Calculated properties

Q: What does r2SCAN+rVV10 give for the band of the Si-O stretch of OH bonded to Si (mixed with the bend of OH bonded to Si; motion of the slab's own bonds; the higher in wavenumber of 2 such; one mode per cell) at the reacting site before the step O-H* + O-Hf(NEtMe)3* → (O)2Hf(NEtMe)2* + HNEtMe (earlier: Hf(NEtMe)4 binds at O-H and loses NEtMe as HNEtMe) on amorphous SiO2 surface carrying 4.1 × 10¹⁴ OH/cm² (1.5 nm² surface cell) (remark: such values missed their lab check in r2SCAN+rVV10; one small patch, and a learned potential made the glass)?
A: The harmonic frequency is 965 cm-1.